First-principles data

In₂Al₄As₅Sb in #156 / r2SCAN+D3(BJ) (remark: doubtful: it includes the strain energy of another functional's geometry) / heat of formation: -0.43 eV atom⁻¹
FeNi3S4 in P-43m, +1% biaxial strain in the (001) plane / r2SCAN meta-GGA / DOS within ~0.2 eV of E_F: 0.506 states/eV per atom / spin polarization P close to the Fermi level: 52.66 % / largest single-site spin moment (m_max): 1.968 Bohr magnetons
Cd₄STe₃ in #156 / SevenNet-0 (machine-learned potential) / elastic stiffness constant C44: 8.88 GPa / Voigt-Reuss-Hill Poisson ratio ν_VRH: 0.380 / v_L (polycrystal): 2.958 km s⁻¹ / polycrystalline transverse sound velocity: 1.302 km s⁻¹ / Debye temperature (elastic): 135.3 K
C₆H₈N₂O₂ in #14, -1.2% biaxial strain in the (001) plane / rVV10 / energy relative to the unstrained structure: 0.235 meV per atom / average in-plane stress (tensile positive): -0.389 GPa
Mg2Pb2P3As in C2 / r2SCAN meta-GGA / directionally averaged hole effective mass (harmonic mean): 0.184 mₑ / arithmetic mean of the Voigt and Reuss shear moduli: 23.89 GPa / Young's modulus (Voigt–Reuss–Hill average): 62.21 GPa / Voigt-Reuss-Hill Poisson ratio ν_VRH: 0.302 / v_L (polycrystal): 4.176 km s⁻¹
V2CrMo in P4/mmm / r2SCAN meta-GGA / bulk elastic modulus: 233 GPa
Cr₄PtPdNi₂ in #65, at 10 GPa / GGA-PBEsol / cell length a: 5.033 Å / b lattice parameter: 9.955 Å / lattice constant c: 3.679 Å / crystal density: 11.29 g cm⁻³ / average nearest-neighbor distance: 2.350 Å / ⟨d⟩ from the Cr site to its 12 NNs: 2.538 Å
Cs₂PbZn₂S₄ in #12, +1.6% biaxial strain in the (001) plane / revPBE0 / strong-absorption edge at α = 10 × 10⁴ cm⁻¹: 4.369 eV / reflectance (589 nm): 15.12 % / 589 nm refractive index: 2.273 / extinction coefficient at 589 nm: 0.000 / 193 nm refractive index: 2.230 / extinction coefficient at 193 nm: 1.544
TaW₂Mo₈ in #12 / DFT-LDA / DOS within ~0.4 eV of E_F: 0.558 states/eV per atom
C₂₂I₁₄ in #12 / r2SCAN+D3(BJ) / average distance from the I site to its first coordination shell: 2.088 Å
BaCaMg₄Bi₄ in #65 / HSE06 hybrid DFT / calculated lowest direct band-gap energy E_dir: 0.225 eV
Ag₄WO₅ in #87 / r2SCAN meta-GGA / crystal density: 8.353 g cm⁻³ / average nearest-neighbor distance: 2.074 Å / cell length a: 8.508 Å / lattice constant c: 3.819 Å / ⟨d⟩ from the W site to its 6 NNs: 1.923 Å
ZrMnGe in #139 / BEEF-vdW / DOS within ~0.2 eV of E_F: 0.899 states/eV per atom / spin polarization P close to the Fermi level: -30.63 % / largest single-site spin moment (m_max): 2.669 Bohr magnetons
Zr₂Ag₅ in #139 / GGA-PBEsol (remark: doubtful) / lattice constant c: 28.25 Å
Ti₂MnIr₂CoAl₂ in #115 / AM05 / DOS within ~0.2 eV of E_F: 0.355 states/eV per atom / largest single-site spin moment (m_max): 0.030 Bohr magnetons
V2CoIrSi2 in P-4m2, +2% uniaxial strain along [110] / HLE16 (remark: doubtful: the gap is so narrow that the bands may be crossed or inverted) / calculated lowest direct band-gap energy E_dir: 0.111 eV
AgAlS₂ in #166 / v2-sregTM / conduction-band effective mass: 0.42 mₑ
cubic LaGaO₃ / RPA@r2SCAN / heat of formation: -2.91 eV atom⁻¹
Ti₄RuNiAl₆ in #44 / r2SCAN meta-GGA / heat of formation: -0.49 eV atom⁻¹
MoWSi₂C₄ in #156 / HSE06 hybrid DFT / calculated band-gap energy: 0.00 eV
Li₂MgBr₄ in #65, +1.6% uniaxial strain along [010] / r2SCAN meta-GGA / average volume per atom: 23.6 Å^3/atom
Ta5Ga6 in Cmmm, at 20 GPa / N12 / average volume per atom: 14.5 Å^3/atom
Ag₂SiO₃ in #19, +1.6% uniaxial strain along [010] / r2SCANh / calculated lowest direct band-gap energy E_dir: 1.824 eV
Zr₂IrSi₂ in #71 / PET-OMat-S (machine-learned potential) / bulk elastic modulus: 173 GPa
MgScRhPt in F-43m / r2SCAN meta-GGA / elastic stiffness constant C44: 71.96 GPa / Voigt-Reuss-Hill Poisson ratio ν_VRH: 0.365 / v_L (polycrystal): 4.579 km s⁻¹ / polycrystalline transverse sound velocity: 2.108 km s⁻¹ / Debye temperature (elastic): 280.6 K
Ru₂AgNiAl₄ in #99 / WC / DOS within ~0.2 eV of E_F: 0.506 states/eV per atom
Sr₄Zn in #139, +2.4% biaxial strain in the (100) plane / HSE06 hybrid DFT / average volume per atom: 47.6 Å^3/atom
Ag₃AuHg₂O₈ in #2 / GGA-PBEsol / average volume per atom: 12.8 Å^3/atom
Fe₃Pt₁₂Al in #123 / HSE06 hybrid DFT (remark: not the ground state) / magnetization M: 1.03 μ_B/atom
Ti3SbO2 in P-3m1, at 3 GPa / PBEsol+DMFT / max. long-lived d moment (PM state): 0.301 Bohr magnetons / largest instantaneous d-shell moment m_inst: 1.619 Bohr magnetons / quasiparticle mass renormalization: 1.357
La₃Pt₂N₃P₂ in #139, on the lattice of La3Ni2N3P2 / HSE06 hybrid DFT / DOS within ~0.2 eV of E_F: 0.220 states/eV per atom
Ba₂CaNAs in #123 / B1WC / average volume per atom: 27.6 Å^3/atom